Simulation summary

DFT-PBEsol gives the (100) surface of Sr3Al2SnGe in Imm2 (6.5 Å film) a work function of 3.18 eV.
DFT-HSE06 gives a (11-20) slab of SrMgAu2Ge2 in P-3m1 (4.4 Å thick layer) a work function of 3.99 eV.